r²SCAN predicts that Ti2TaMoRh2 (space group P4mm) (remark: without LO-TO splitting) has a highest zone-center phonon frequency of 264 cm⁻¹.

r²SCAN predicts that Sc2Ga3 (space group Immm) ((100)-plane biaxial strain: +0.5%) has a volume of 18.8 Å³ per atom.

PBEsol gives ZnSiO3 (space group R32) a static dielectric constant of 17.2.

LDA predicts that TiOBr (space group Pmmn) (remark: doubtful: it includes the strain energy of another functional's geometry) has a formation energy of -2.53 eV per atom.

PBEsol predicts that ZnP2 (space group Pna2_1) has a formation energy of -0.24 eV per atom. When ZnP2 (phase not stated) is measured, the formation enthalpy is -101.7 kJ/mol (298 K, relative to white phosphorus).

LDA predicts that fluorite-type SiO2 (space group Fm-3m) (remark: doubtful: it includes the strain energy of another functional's geometry) has an energy relative to the P1 structure of 1048 meV/atom.

HSEsol predicts that V2PdLi (space group P4/mmm) has a volume of 12.6 Å³ per atom.

r²SCAN predicts that CaBiO2Br (space group C2/m) has a mean distance from the O site to its first shell of neighbours of 2.478 Å.

optB88-vdW predicts that ScPtAuCu (space group Pmmm) has a density of states within about 0.2 eV of the Fermi level of 0.706 states/eV per atom and a mean Fermi velocity of 3.610 10⁵ m/s.

HSE06 predicts that CdZn4O5 (space group Immm) (+4.5% axial strain along [010] at fixed cross-section) has a computed smallest direct gap of 1.684 eV.

SevenNet-0 (machine-learned potential) predicts that Y3Pt2Ni3 (space group P-62m) has an elastic constant C44 of 38.47 GPa, a Poisson's ratio (Hill average) of 0.387, a longitudinal speed of sound in a polycrystal of 4.181 km/s, a transverse speed of sound in a polycrystal of 1.792 km/s and an elastic Debye temperature of 226.4 K.

N12-SX predicts that SrAu2F12 (space group P-4m2) has a computed band gap of 4.15 eV.

HSE06+D3 gives C14H24Si2 (space group C2/m) (at 0.5 GPa) a computed band gap of 5.67 eV.

PBEsol predicts that Ba2RuHgN (space group P4/mmm) has a formation energy of -0.45 eV per atom.

WC gives Co3Rh3Pt2 (space group Pmm2) (remark: doubtful: it includes the strain energy of another functional's geometry) a formation energy of 0.02 eV per atom.

optB86b-vdW gives Sc3Au2Si4 (space group C2/m) a computed band gap of 0.00 eV.

r²SCAN gives GeSi4C2 (space group R3m) ((0001)-plane biaxial strain: +1.5%) a volume of 14.7 Å³ per atom.

HSE06 predicts that Cu4Zn2SiGeS8 (space group C2) (+1% uniaxial strain along [010]) has a longest distance from S to its first shell of neighbours of 2.374 Å.

EAM (force field) predicts that Ti2MoNi (space group Fm-3m) has a volume of 15.6 Å³ per atom.

HSE06 gives Mg2HgZnSe3S (space group Cm) (pressurized to 4.5 GPa) a longest distance from Se to its first shell of neighbours of 2.628 Å and a change in volume of -6.829 %.

PBEsol predicts that K4Li2AlGaP4 (space group I222) (+1.5% biaxial strain in the (001) plane) has a hole mass (harmonic mean over directions) of 1.529 m_e, an energy relative to the unstrained cell of 1.876 meV/atom and a mean in-plane stress, positive in tension of 0.916 GPa.

r²SCAN gives MnFe4Co4Ni (space group P4mm) (+1.5% uniaxial deformation along [110]) a net magnetic moment of 2.13 μB per atom.

MACE-MPA-0 (machine-learned potential) predicts that Hf2TaNbCr8 (space group P-4m2) has a bulk modulus of 203 GPa.

r2SCAN-L predicts that CaB2O4 (space group Cccm) (remark: doubtful: it includes the strain energy of another functional's geometry) has a formation energy of -2.70 eV per atom. When CaB2O4 (Pbcn) is measured, the formation enthalpy is -2077 kJ/mol (298 K).